PBEsol run on Ba2Mg [I4/mmm] finished: formation energy = -0.04 eV per atom